Simulation summary

| formula | space group | case | method | remark | result |
|---|---|---|---|---|---|
| Mn3Cu4Ge2 | P-62m | (10-10) face, thickness t = 12.0 Å | HSE06 | - | work function 4.21 eV |
| ordered Mg0.5Zn0.5Au | Immm | - | PBEsol | - | lattice constant a 4.478 Å; lattice constant b 4.480 Å; lattice constant c 6.449 Å; density 12.42 g/cm³; mean distance to the nearest neighbour 2.758 Å; mean distance from Au to its 12 nearest neighbours 2.895 Å |
| TaPt2 | Immm | (110) surface, 11.4 Å film | PET-MAD-S 1.6 (machine-learned potential) | - | surface energy 1.93 J/m² |
| SrMn2C2 | I4/mmm | (100) face, thickness t = 5.3 Å | optPBE-vdW | doubtful: it includes the strain energy of another functional's geometry | surface energy 1.79 J/m² |
| Mg5Pt2 | C2/c | (001) face, thickness t = 3.7 Å | HISS | - | work function 2.81 eV |
| cubic barium zirconate | Pm-3m | Zr-site Na (NaZr), 1 out of 8 | r²SCAN | - | lattice constant a 4.218 Å; mean distance from the doped site to its 6 nearest neighbours 2.208 Å; change in volume per atom 0.902 % |
| AuCoS2 | P2/c | neutral Au-on-S antisite, 32-atom cell, from the pure elements | r2SCAN+rVV10+SOC | doubtful: it includes the strain energy of another functional's geometry | defect formation energy 2.38 eV |
| In3GaPAs3 | P3m1 | - | HSE06 | - | theoretical smallest direct gap 0.523 eV |
| RbMgBi | P4/nmm | - | HSE06 | - | lattice constant a 4.977 Å; lattice constant c 8.738 Å; density 4.891 g/cm³; mean distance to the nearest neighbour 3.260 Å; shortest distance between two atoms 3.005 Å |
| TaNbCN | P3m1 | - | PBEsol | - | density of states within about 0.4 eV of the Fermi level 0.492 states/eV per atom |
| La2CoAlO6 | R-3 | (11-20) surface, 5.4 Å film | PBEsol | doubtful: the gap is so narrow that the bands may be crossed or inverted | theoretical band gap 0.10 eV |
| Ca2Ni | Cmcm | (001) face, thickness t = 6.0 Å | r²SCAN | - | work function 2.42 eV |
| YSi3 | I4/mmm | Si-site In (InSi) (site 2 of 2), 1 out of 24 | r2SCAN+SOC | - | density of states within about 0.4 eV of the Fermi level 0.341 states/eV per atom |
| KBaTa2O6 | Fm-3m | neutral Ta monovacancy (VTa), 30-atom supercell | SG4 | - | density of states within about 0.4 eV of the Fermi level 0.486 states/eV per atom |
| LaZn2As2 | P-3m1 | - | PBEsol | - | volume 21.3 Å³ per atom |
| InAu2Bi | Pmmn | neutral In monovacancy (VIn), 32-atom supercell | PBEsol | - | density of states within about 0.4 eV of the Fermi level 0.393 states/eV per atom |